zinc blende boron arsenide, +0.5% biaxial strain in the (001) plane / GFN1-xTB (tight binding) / strain energy per atom 0.656 meV atom⁻¹ / average in-plane stress (tensile positive) 1.577 GPa